Simulation summary

an O vacancy with 2 H atoms added near the interface between amorphous Al2O3 and β-Ga2O3(-201) (β-Ga2O3, 3.3 Å from interface 1) was studied in HSE06 hybrid DFT (remark: one site in one model; its depth differs with its charge), where its net spin moment (charge state +2) equals 0.00 μB. A magnesium dopant on an aluminum site paired with a nitrogen dopant on an oxygen site in rhombohedral perovskite lanthanum aluminate (C1-symmetric defect with net charge +4) was studied in RPBE at r2SCAN's lattice, where its mean distance from N to 2 O neighbours (for the defect's N) equals 1.319 Å and its mean distance from Mg to 4 O neighbours (for the defect's Mg) equals 1.930 Å. Within r2SCAN ΔSCF, an O atom (of a hydroxyl; neighbours Ga at 2.01 Å (which has 5 O), Ga at 2.11 Å (5 O), Zn at 2.19 Å (4 O); H at 0.967 Å; 0.97 Å from the defect) at interstitial H (charge -1; as a hydroxyl; nearest metals Ga at 2.5 Å, Zn at 2.6 Å, Ga at 2.7 Å, Zn at 2.8 Å and Ga at 3.0 Å) in amorphous Ga-Zn oxide (Ga:Zn = 5:1) (remark: a learned potential made the glass; metals trap two of the electrons; without the cell's charged background, about 0.2 eV higher per unit of positive charge) is found to have a core-level O 1s binding-energy shift (relative to its element's mean in the defect-free film) of 0.75 eV. In on Mo's site in MoP [P-6m2] (rich limits set by the pure elements or spontaneous vacancies, ignoring other compounds) was studied in optB86b-vdW on r2SCAN geometries (remark: not checked against measurements), where its solution energy (Mo-rich, In from bulk In) equals 4.17 eV and its solution energy (P-rich, In from bulk In) equals 2.80 eV. An iridium dopant on an indium site in c-indium oxide (In site with S6 point symmetry, q = +1, N_unpaired = 1, no scattering by free carriers, 1×10²⁰ defects per cm³) was studied in r2SCAN + T-matrix and Boltzmann transport (remark: this method missed its lab check on dopants that give free carriers; the defect's scattering is probably a little low; leaves out scattering by the defect's spin or reorientation), where its lattice thermal conductivity at 300 K (free paths limited by boundaries to 20 nm) equals 3.65 W/(m K), its lattice thermal conductivity at 300 K (free paths limited by boundaries to 100 nm) equals 6.07 W/(m K) and its lattice thermal conductivity at 300 K (free paths limited by boundaries to 1000 nm) equals 10.2 W/(m K). Within r2SCAN meta-GGA, an O atom (bonded to 3 Ga; 3.15 Å from the defect) at an O vacancy (charge 0; the missing O was bonded to 2 In and 2 Ga; nearest metals Ga at 1.6 Å, In at 2.0 Å, In at 2.2 Å, Ga at 2.2 Å and Zn at 3.5 Å) in amorphous In-Ga-Zn oxide (In:Ga:Zn = 2:3:1) (remark: not checked against measurements; a learned potential made the glass; with the core hole its sign may differ) is found to have an initial-state O 1s binding-energy shift (relative to its element's mean in the defect-free film) of 0.56 eV and an initial-state O 1s binding-energy shift (relative to the same atom without the defect) of -0.19 eV. Within PBE0-D3(BJ) on r2SCAN+rVV10 geometries, the reaction Si-O + HBr → Si-Br + H-O of one molecule with one Si-O bond in La2Si2O7 in non-crystalline form (for one representative 1.66 Å Si–O bond, attacked Si coordinated by 4 O, leaving O by 2 Si, Si–O–Si angle 118°) (remark: a learned potential made the glass) is found to have a calculated gap of the cell at Γ (before the molecule comes) of 6.96 eV, a calculated gap of the cell at Γ (with the molecule beside it, before it reacts) of 6.81 eV and a calculated gap of the cell at Γ (in the product) of 6.77 eV. Within r2SCAN meta-GGA, a calcium dopant on an aluminum site in tetragonal copper dialuminide [I4/mcm] (remark: not checked against measurements) is found to have a solution energy (against bulk Ca and bulk Al) of 0.20 eV. a freestanding Hf0.5Zr0.5O2 membrane with (111) faces and 6 cation layers, derived from the monoclinic P21/c polymorph (alternating Hf and Zr layers, bare, 1 Sr and 1 V_O per 49 Å² cell with Sr substituted for Hf, dopants in the second cation layer) was studied in r2SCAN+rVV10 (remark: not checked against measurements; the k-mesh can miss a band edge), where its ionisation energy (face near the dopants) equals 6.58 eV, its ionisation energy (far face) equals 6.93 eV, its electron affinity (face near the dopants) equals 2.67 eV, its electron affinity (far face) equals 3.02 eV and its calculated band gap (counting any surface states) equals 3.9 eV. Within rev-vdW-DF2, the surface reaction N2H4(ads) → NH2NH(ads) + H(ads) on Ir(211) precovered with 1.6 ethylcyclopentadienyl groups per nm² (surface cell area 1.82 nm²) (remark: this method missed its lab check on clean surfaces' barriers) is found to have an activation barrier from the adsorbed reactant of 0.57 eV and a reverse activation barrier from the separately adsorbed products of 1.28 eV. Within r2SCAN meta-GGA, tetragonal titanium aluminide [P4/mmm] (L1₀, compressive loading along [110], remaining stress components relaxed to zero) is found to have a transverse strain (along [001], at 0.8% compressive strain) of 0.3 %, a transverse strain (along [001], at 2% compressive strain) of 0.8 %, a transverse strain (along [001], at 4% compressive strain) of 1.6 %, a transverse strain (along [001], at 6% compressive strain) of 2.4 %, a transverse strain (along [001], at 8% compressive strain) of 3.2 % and a transverse strain (along [001], at 10% compressive strain) of 4.2 %. the reaction HCOOH* → CHOH* + O* on Mo(321) precovered with 1.8 acac per nm² (1.67 nm² cell, acac: acetylacetonate) was studied in r2SCAN+rVV10//rev-vdW-DF2 (remark: the same calculation in rev-vdW-DF2 missed its lab check on clean surfaces' barriers; the layer has a lower arrangement that the search missed), where its activation barrier from the adsorbed reactant equals 0.68 eV and its reverse activation barrier from the separately adsorbed products equals 1.85 eV.